SiO2 on strained Si0.5Ge0.5(001), lattice-matched in-plane to Si, Si dangling bond (backed by two Si and one Ge, a centre of the Pb family) near the interface, 0.9 Å into the Si0.5Ge0.5 from interface 1, total charge 0, reaction: Si• + HCl → Si-Cl + H
functional: HISS
remark: one path at one site in one model; a route with other bond changes is lower; the released atom ends up bonded, not free; not checked against measurements
E_TS relative to neutral DB + HCl(g): 1.28 eV